GaZn2Zr in Fm-3m; PET-OMat-S (machine-learned potential); lowest optical-branch frequency at the BZ center (negative for an imaginary mode): 116.7 cm^-1